Within r2SCAN on HSE06 geometries, the Al–vacancy complex (Al_Zr–V_O) in m-zirconium oxide (charge +2, spin 1/2, on the O site with 3 Zr at a mean 2.09 Å, about C1 symmetry, nucleus: Zr with 6 O at 2.02 to 2.22 Å, 2.15 Å from the atom with the most spin) (remark: the isotropic part is numerically unsure by about 3 MHz; the isotropic part lacks core polarization; in a test radical the isotropic part was over 25% off the all-electron value) is found to have an isotropic hyperfine parameter a for zirconium-91 of 13.5 MHz.
Within HSE06, a Co dopant on a Hf site in ordered Hf0.5Zr0.5O2 [#7] (polar orthorhombic phase, Hf and Zr in alternate (001) planes, charge -2, spin 3/2, about C1 symmetry, nucleus: Zr with 7 O at 1.98 to 2.29 Å, 3.6 Å from the atom with the most spin) (remark: hardly checked against measurements for such a metal; the isotropic part is numerically unsure by about 3 MHz; the isotropic part lacks core polarization) is found to have an isotropic hyperfine parameter a for zirconium-91 of -0.55 MHz.
The N–vacancy complex (N_O–V_O) in zircon-type ZrSiO4 (charge 0, spin 1/2, about Cs symmetry, nucleus: Zr with 1 N at 2.11 Å and 7 O at 2.14 to 2.34 Å, 3.55 Å from the atom with the most spin) was studied in r2SCAN on HSE06 geometries (remark: this charge is never the stable one; the isotropic part is numerically unsure by about 3 MHz; the isotropic part lacks core polarization; in a test radical the isotropic part was over 25% off the all-electron value), where its isotropic hyperfine parameter a for zirconium-91 equals -37.2 MHz.